First-principles data

crystal & case & method & result \\
\hline
fourth transition state in the aqueous cleavage of the Si-N bond of Si(OSiH3)2(NH2)-NHSiH3 (a cluster model of silicon oxynitride) by HF & 3 further explicit waters, etchant at 1 mol/L, associative path; at this point: Si-N breaks & B3LYP-D4/C-PCM & Si–N(leaving group) distance 2.707 angstrom; magnitude of the imaginary wavenumber 81 cm-1 \\
the first intermediate in the aqueous cleavage of the Si-N bond of Si(OSiH3)2(OH)-NHSiH3 (a cluster model of silicon oxynitride) by F⁻ & 3 further explicit waters, etchant at 1 mol/L, associative path; at this point: adduct & B3LYP-D4/C-PCM & Si–N(leaving group) distance 1.730 angstrom; silicon–fluorine distance in the new bond 1.771 angstrom; angle between the newly bound group and the leaving group at the reaction center 89 ° \\
second transition state of the Si-N bond-breaking wet-etch reaction of SiF3-NHSiH3 (SiN_x cluster model) with aqueous HF2⁻ & no further explicit waters, etchant at 1 mol/L, associative path; at this point: Si-F forms and H transfer & B3LYP-D4/C-PCM & Si–N(leaving group) distance 1.854 angstrom; magnitude of the imaginary wavenumber 160 cm-1; bond-forming Si–F distance 2.677 angstrom; ∠(incoming group···central atom–leaving group) 62 ° \\
third intermediate in the aqueous cleavage of the Si-N bond of Si(NH2)2(OH)-NHSiH3 (a cluster model of silicon nitride) by NH3 & 3 further explicit waters, etchant at 1 mol/L, associative path; at this point: adduct & B3LYP-D4/C-PCM & Si–N(leaving group) distance 2.053 angstrom \\
seventh transition state in the aqueous cleavage of the Si-N bond of Si(NH2)2F-NHSiH3 (a cluster model of silicon nitride) by H2SO4 & 3 further explicit waters, etchant at 1 mol/L, its parts already together, associative path; at this point: Si-N breaks & B3LYP-D4/C-PCM & Si–N(leaving group) distance 3.210 angstrom; magnitude of the imaginary wavenumber 72 cm-1 \\
first transition state in the aqueous cleavage of the Si-N bond of Si(OH)3-NH2 (a cluster model of silicon nitride) by water & 4 further explicit waters, in pure water, associative path; at this point: Si-O forms and H transfer & B3LYP-D4/C-PCM & Si–N(leaving group) distance 1.941 angstrom; magnitude of the imaginary wavenumber 779 cm-1; bond-forming Si–O distance 1.999 angstrom; ∠(incoming group···central atom–leaving group) 172 ° \\
third intermediate in the aqueous cleavage of the Si-N bond of SiF3-N(SiH3)2 (a cluster model of silicon nitride) by HF2⁻ with NH4⁺ & 3 further explicit waters, etchant at 1 mol/L, its parts already together, associative path; at this point: adduct & B3LYP-D4/C-PCM & Si–N(leaving group) distance 1.998 angstrom \\
fifth transition state in the aqueous cleavage of the Si-N bond of SiF3-NHSiH3 (a cluster model of silicon nitride) by NH2OH (by its O) & 3 further explicit waters, etchant at 1 mol/L, associative path; at this point: H transfer & B3LYP-D4/C-PCM & Si–N(leaving group) distance 1.968 angstrom; magnitude of the imaginary wavenumber 827 cm-1 \\
the third intermediate in the aqueous cleavage of the Si-N bond of Si(OSiH3)(NH2)2-NHSiH3 (a cluster model of silicon oxynitride) by HF & 3 further explicit waters, etchant at 1 mol/L, associative path; at this point: adduct & B3LYP-D4/C-PCM & Si–N(leaving group) distance 1.918 angstrom; silicon–fluorine distance in the new bond 1.708 angstrom; angle between the newly bound group and the leaving group at the reaction center 179 ° \\
the fifth intermediate in the aqueous cleavage of the Si-N bond of Si(NH2)3-NHSiF3 (a cluster model of silicon nitride) by water (helped by H3PO4) & 3 further explicit waters, etchant at 1 mol/L, associative path; at this point: adduct & B3LYP-D4/C-PCM & Si–N(leaving group) distance 2.058 angstrom; silicon–oxygen distance in the new bond 1.673 angstrom; angle between the newly bound group and the leaving group at the reaction center 82 ° \\
reactant complex (RC) for MoOF4 + Si(NH2)(OSiH3)3 → Mo(OSi(OSiH3)3)(NH2)F4 (gas phase) & singlet; second reactant: a molecular model of an amino group on oxide; surface modeled: silicon oxynitride & ωB97X-D3(BJ) & r_Si–N (bond cleaved in the reaction) 1.78 angstrom; MBO(Si–N) for the bond broken during the reaction 0.97; molybdenum–nitrogen distance for the bond that the reaction forms 2.24 angstrom; Mayer bond order for the molybdenum–nitrogen bond established in the course of the reaction 0.57; silicon–oxygen distance for the bond that the reaction forms 3.73 angstrom; Mayer bond order for the silicon–oxygen bond established in the course of the reaction 0.00 \\
second transition state (TS2) for breaking the Si-N bond of the Si3N4 model cluster Si(NH2)3-NHSi(OH)3 with HF in water & 3 further explicit waters, etchant at 1 mol/L, associative path; at this point: H transfer & B3LYP-D4/C-PCM & Si–N(leaving group) distance 1.843 angstrom; magnitude of the imaginary wavenumber 425 cm-1 \\
third intermediate in the aqueous cleavage of the Si-N bond of Si(OH)3-NH2 (a cluster model of silicon nitride) by OH⁻ & 4 further explicit waters, etchant at 1 mol/L, associative path; at this point: adduct & B3LYP-D4/C-PCM & Si–N(leaving group) distance 2.062 angstrom \\
first transition state (TS1) for breaking the Si-N bond of the Si3N4 model cluster SiF3-NHSi(OH)3 with OH⁻(aq) & 3 further explicit waters, etchant at 1 mol/L, associative path; at this point: Si-O forms and H transfer & B3LYP-D4/C-PCM & Si–N(leaving group) distance 1.673 angstrom; magnitude of the imaginary wavenumber 103 cm-1; bond-forming Si–O distance 2.642 angstrom; ∠(incoming group···central atom–leaving group) 85 ° \\
the sixth transition state in the aqueous cleavage of the Si-N bond of Si(NH2)2F-NHSiH3 (a cluster model of silicon nitride) by water (helped by H2SO4) & 3 further explicit waters, etchant at 1 mol/L, its parts already together, associative path; at this point: Si-O breaks & B3LYP-D4/C-PCM & Si–N(leaving group) distance 1.852 angstrom; magnitude of the imaginary wavenumber 116 cm-1 \\
transition state of the gas-phase ligand exchange Ti(N(CH3)2)4 + Si2H6 → TiH(N(CH3)2)3 + CH3N(CH3)SiH2SiH3 & singlet path & ωB97X-D3(BJ) & r(Si–N) for the bond being formed 1.92 angstrom; Mayer bond order (MBO) of the Si–N bond being formed 0.65 \\